pristine aluminum (111) substrate, B atom (in B2H5; bonded to 3 H and B, and to Al of the surface) of the adsorbed product of the step B2H6 → H* + B2H5* (B2H6 dissociates at its B-H bond), surface concentration Γ = 0.91 nm⁻² by r2SCAN on r2SCAN+rVV10 geometries (remark: the product may have lower forms) → Bader charge on B in the ground state 0.72 e, B Bader charge (core-hole state, incl. hole charge) -0.60 e, ΔN_Bader of the adsorbate (core-hole state minus ground state, overestimates charge transfer) 0.79
B atom inserted into amorphous TiB2, inserted into the largest voids, then relaxed, average over sites by r²SCAN (remark: a learned potential made the glass) → Bader charge of B at rest -0.57 e, atomic volume of B at its relaxed site from Bader analysis 8.8 Å3, B magmom, relaxed site 0 μ_B, distance from B to its nearest neighbor at rest 1.69 Å
Ru2Al3 (space group I4/mmm), B migration by the interstitial mechanism, at the highest saddle for diffusion within the (001) plane, B next to 2 Ru and 3 Al, host Al displaced off the lattice sites by r²SCAN → Bader charge on B -0.60 e, QTAIM atomic basin volume of B 9.7 Å3